Computed values

| Compound | Space group | Method | Static relative permittivity |
|---|---|---|---|
| BaMoSbO$_{6}$ | P312 | r2SCAN+U and HSE06 | 12 |